[PBEsol+D3(BJ)] SnGe3O8 in Immm, orthorhombic: calculated bandgap energy = 0.97 eV